Calculated properties

crystal	space group	case	functional	result
Mg4Ag5Cd	P4/mmm	-	DFT-r2SCAN	density 6.85 g/cm^3; decomposition energy ΔEd (compound minus competing phases) 2 meV/atom; crystal binding energy relative to isolated atoms 2.41 eV/atom; density of states at the Fermi level 0.27 per eV per atom
Zr6Nb30C24S	Cm, no. 8	spin-paired calculation	DFT-r2SCAN	density 7.39 g/cm^3; crystal binding energy relative to isolated atoms 7.40 eV/atom; density of states at the Fermi level 0.377 per eV per atom
ZrCoSiH	P4/nmm, no. 129	-	DFT-r2SCAN	density 6.49 g/cm^3; decomposition energy ΔEd (compound minus competing phases) -9 meV/atom; crystal binding energy relative to isolated atoms 5.07 eV/atom; density of states at the Fermi level 0.34 per eV per atom
Sc3Zn2Al	Cmmm, no. 65	-	DFT-r2SCAN	density 4.32 g/cm^3; decomposition energy ΔEd (compound minus competing phases) 0 meV/atom; crystal binding energy relative to isolated atoms 3.54 eV/atom; density of states at the Fermi level 0.79 per eV per atom